[GGA-PBE] olivine-type Mg₂SnS₄, +2.4% [010] uniaxial strain, lateral dimensions fixed: hole effective mass mh* harmonically averaged over directions = 0.987 m₀, E_strain = 2.875 meV/atom, uniaxial stress (tension positive) = 1.757 GPa
[GGA-PBEsol] ScAgSe2 (space group P212121): hole effective mass mh* harmonically averaged over directions = 0.469 m₀